{"compound": "Cr4GeS8", "space_group": "F-43m, no. 216", "method": "RPBE", "remark": "doubtful: the gap is so narrow that the bands may be crossed or inverted", "calculated band gap [eV]": 0.09}
{"compound": "SnO2", "space_group": "P42/mnm, no. 136", "system": "on the lattice of BiO2", "method": "PBEsol", "calculated band gap [eV]": 0.00, "experiment": "unstrained SnO2 (phase not stated): band gap 3.6 eV (macroscopic bulk)"}
{"compound": "AlBN2", "space_group": "Cm, no. 8", "method": "PBE", "calculated band gap [eV]": 2.29}
{"compound": "In2O", "space_group": "Pn-3m, no. 224", "system": "at 2 GPa", "method": "r2SCAN", "calculated band gap [eV]": 0.00}
{"compound": "HfSi4C5", "space_group": "P3m1, no. 156", "method": "PBE", "calculated band gap [eV]": 1.19}
{"compound": "HfSnPtSe6", "space_group": "P3m1, no. 156", "method": "r2SCAN", "remark": "doubtful: so small a gap may close between the k-points", "calculated band gap [eV]": 0.05}
{"compound": "Ge3N4", "space_group": "I-43d, no. 220", "method": "r2SCAN", "calculated band gap [eV]": 2.34}
{"compound": "In4GaAlAs6", "space_group": "Cm, no. 8", "method": "RPBE", "calculated band gap [eV]": 0.15}